First-principles data

Q: What does DFT-PBEsol give for AcCd2BiO6 (R3) (-3.6% biaxial strain in the (0001) plane, other dimensions held)?
A: The elastic strain energy is 42.64 meV/atom and the ⟨σ$_{∥}$⟩ (tension positive) is -13.08 GPa.

Q: What does DFT-r2SCAN give for Zn$_{3}$HgSTe$_{3}$ (#160) (-0.75% biaxial strain in the (0001) plane)?
A: The elastic strain energy is 0.982 meV/atom and the ⟨σ$_{∥}$⟩ (tension positive) is -0.713 GPa.